amorphous indium-gallium oxide (3:1 In:Ga), hydroxyl's O at interstitial H (charge -1; with two electrons trapped on metals) | HSE06 on r²SCAN geometries (remark: such values missed their lab check; a learned potential made the glass; most sites may ionize in a larger cell; some sites aren't minima in HSE06; some sites include a lasting rearrangement of the glass; most sites are probably less stable than at charge +1) | ⟨abs(C_Q)⟩ of ¹⁷O over 9 sites bonded to 3 In: 4.28 MHz | ¹⁷O C_Q magnitude (mean of the 4 sites with 1 In and 1 Ga neighbors): 5.24 MHz